DFT results

low-density non-crystalline InGaZnO4 (mass density 5.24 g/cm³), Zn atom (bonded to 4 O at 1.85 to 2.10 Å), defect-free, quenched sample 4 by LAK on r²SCAN geometries (remark: such values missed their lab check; a learned potential made the glass) => nuclear quadrupole coupling constant C_Q of ⁶⁷Zn 29.1 MHz